First-principles data

r²SCAN+SOC predicts that ordered GaAsSe1.5Te1.5 [P2/m, monoclinic] (-1% strain applied along the [010] axis) has a mean density of states in a window of roughly ±0.2 eV centred on E_F of 0.378 states/eV per atom.